Simulation summary

According to harmonic transition-state theory on r²SCAN+rVV10//rev-vdW-DF2, the reaction Ir(EtCp)(cod)* → Ir(cyclo[C(CHCH3)CHCHCHCH])(cod)* + H* on Ir(111) precovered with 0.6 (EtCp) per nm² (1.61 nm² cell, cod: 1,5-cyclooctadiene) (remark: the same calculation in rev-vdW-DF2 missed its lab check on clean surfaces' barriers; any barrier to entering the layer is left out; may be too fast, as any rise to the separated fragments isn't counted) has a log10 γ (reaction probability per gas-phase collision with the surface, no blocking by the layer, 300 °C) of 0.0. According to harmonic transition-state theory on rev-vdW-DF2, the surface reaction Mo(N(CH3)2)4(ads) → Mo(CH3NCH2)(N(CH3)2)3(ads) + H(ads) on Mo(110) at a preadsorbed Si coverage of 11.4 nm⁻² (surface cell area 1.75 nm²) (remark: this method missed its lab check on clean surfaces' barriers; may be too fast, as any rise to the separated fragments isn't counted) has a log10 of the reactive sticking probability at 300 °C of 0.0. According to harmonic transition-state theory on optB88-vdW//rev-vdW-DF2, the reaction Ru(cymene)(chd)* → Ru(cyclo[CH2CHCHCHCHCH])(cymene)* + H* on Ru(0001) precovered with 3.8 NH per nm² (1.59 nm² cell, chd: 1,3-cyclohexadiene, cymene: p-cymene) (remark: the same calculation in rev-vdW-DF2 missed its lab check on clean surfaces' barriers; any barrier to entering the layer is left out; may be too fast, as any rise to the separated fragments isn't counted) has a log10 γ (reaction probability per gas-phase collision with the surface, no blocking by the layer, 300 °C) of -2.5. According to harmonic transition-state theory on rev-vdW-DF2, the surface reaction O3_ads → O2_ads + O_ads on Rh(111) with 9.9 × 10¹⁴ cm⁻² of preadsorbed O (surface cell area 1.01 nm²) (remark: this method missed its lab check on clean surfaces' barriers; the saddle has no imaginary mode on a rigid slab; the layer rearranges into a higher form than its reference, and a lower one may exist; the search may have missed a lower arrangement of the layer) has a log10 γ (reaction probability per gas-phase collision with the surface, no blocking by the layer, 300 °C) of 0.0. According to harmonic transition-state theory on rev-vdW-DF2, the reaction Si3H8* → SiH3SiH2* + SiH3* on Si-terminated tetragonal MoSi2(112) precovered with 12.1 O per nm² (surface cell area 1.24 nm²) (remark: this method missed its lab check on clean surfaces' barriers; the layer has a lower arrangement that the search missed; the surface itself rearranges; may include a further rebuilding of the surface; a lower path, on which other bonds change too, may exist; only an estimate, as no saddle converged) has a log10 γ (reaction probability per gas-phase collision with the surface, no blocking by the layer, 300 °C) of -9.5. At the harmonic transition-state theory on rev-vdW-DF2 level, the reaction H2O* → OH* + H* on Si-terminated CoSi2(111) precovered with 5.4 SiCl per nm² (surface cell area 1.12 nm²) (remark: this method missed its lab check on clean surfaces' barriers; any barrier to entering the layer is left out) shows a log10 γ (reaction probability per gas-phase collision with the surface, no blocking by the layer, 300 °C) of -1.4. According to harmonic transition-state theory on RPBE//rev-vdW-DF2, the reaction CuCl* → Cu* + Cl* on Al-terminated θ-CuAl2(001) precovered with 15.7 Al per nm² (surface cell area 1.46 nm²) (remark: the surface itself rearranges) has a log10 of the reactive sticking probability at 300 °C of 0.0. According to harmonic transition-state theory on rev-vdW-DF2, the reaction AlH(CH3)2* → AlH(CH3)* + CH3* on Al/Ni-terminated NiAl(110) precovered with 8.5 CO per nm² (surface cell area 0.94 nm²) (remark: this method missed its lab check on clean surfaces' barriers; any barrier to entering the layer is left out) has a log10 γ (reaction probability per gas-phase collision with the surface, no blocking by the layer, 300 °C) of -3.9. At the harmonic transition-state theory on optB88-vdW//rev-vdW-DF2 level, the reaction C6H6* → cyclo[CCHCHCHCHCH]* + H* on Si-terminated C54-TiSi2(111) precovered with 18.4 Si per nm² (surface cell area 1.36 nm²) (remark: the same calculation in rev-vdW-DF2 missed its lab check on clean surfaces' barriers; the surface itself rearranges; the layer rearranges into a lower form than its reference; the layer is metastable; only an estimate, as no saddle converged) shows a log10 of the reactive sticking probability at 300 °C of -0.8. At the harmonic transition-state theory on RPBE//rev-vdW-DF2 level, H transfer from adsorbed Si3H8 to the Ni/Si-terminated NiSi(010) surface (unit cell with b < a < c) to give SiH3SiHSiH3* and H* (remark: further bonds break past the saddle) shows a log10 of the reactive sticking probability at 300 °C of -2.8. According to harmonic transition-state theory on optB88-vdW//rev-vdW-DF2, the reaction AlH2(CH3)* → AlH(CH3)* + H* on Al/Ir-terminated IrAl(110) (remark: the same calculation in rev-vdW-DF2 missed its lab check on barriers) has a log10 of the reactive sticking probability at 300 °C of 0.0.